First-principles data

the gas-phase ligand exchange Ru(C2H5)Cp(CO)2 + SiH2Cl2 → RuHCp(CO)2 + SiHCl2CH2CH3
functional: PBE0-D3(BJ)//ωB97X-D3(BJ)
remark: not checked against measurements
reaction enthalpy at 298 K: -85.4 kJ/mol

gas-phase reaction Ru(CH2CHCH2)2(cod) → Ru(CH2CHCH2)2 + cod, cod: 1,5-cyclooctadiene
functional: r²SCAN+rVV10//PBE0-D3(BJ)
remark: not checked against measurements; a ground state's spin is unsure
reaction enthalpy at 298 K: 251.8 kJ/mol

the gas-phase reaction CH2CHCHCCCH2 → CH2CHCCCCH + H2
functional: rev-vdW-DF2//PBE0-D3(BJ)
remark: not checked against measurements
reaction enthalpy at 298 K: 150.0 kJ/mol

the gas-phase ligand exchange NbF5 + AlCl3 → NbClF4 + AlCl2F
functional: PW6B95-D3(BJ)//ωB97X-D3(BJ)
remark: not checked against measurements
reaction enthalpy at 298 K: 2.0 kJ/mol

the gas-phase reaction Ru(dmbd)(CO)3 → Ru(CO)3 + dmbd, dmbd: 2,3-dimethylbutadiene
functional: ωB97M-V//PBE0-D3(BJ)
remark: not checked against measurements
reaction enthalpy at 298 K: 279.1 kJ/mol

gas-phase reaction CH2CHCHCHCCH → CH2CCHCHCCH + H
functional: ωB97M-V//PBE0-D3(BJ)
reaction enthalpy at 298 K: 394.0 kJ/mol

gas-phase reaction SiHMe3 + HF → SiMe3F + H2
functional: r²SCAN-D4//PBE0-D3(BJ)
reaction enthalpy at 298 K: -147.8 kJ/mol

gas-phase reaction Al(N(CH3)2)(C2H5)2 → Al(N(CH3)2) + CH3CH2CH2CH3
functional: r²SCAN+rVV10//PBE0-D3(BJ)
remark: not checked against measurements
reaction enthalpy at 298 K: 112.3 kJ/mol